Calculated properties

Within r2SCAN meta-GGA, the C atom occupying a grain-boundary interstice in hcp Ru, asymmetric 86° boundary, (8 -9 1 5)/(4 -3 -1 -15) (rank 3 among 84 sites, lowest MLIP energy first, solute density 0.97 nm⁻²) is found to have a shortest carbon-ruthenium distance of 2.07 Å, a net atomic charge of the C solute from Bader analysis of -0.82 e and a Voronoi cell volume of the C solute of 9.9 Å^3.